DFT results

Task: estimate the r²SCAN+rVV10 result for a surface Ni atom (bonded to 4 Si, and to Cl of the adsorbate; 0.2 Å above the adsorbate-free surface's top heavy atom) beside intact adsorbed InCl3 on clean NiSi(010) surface (indexed in Pnma with b as the shortest axis) (coverage 0.89 per nm²) (remark: the thin slab distorts; the surface is metastable, as it has a lower form; partly dissociated, with a bond stretched by over 18%; at best metastable, as a reacted form is lower).
Answer: shortest Ni–Si bond length 2.25 Å, largest bond length d(Ni–Si) 2.37 Å and surface–adsorbate Ni–Cl bond length 2.34 Å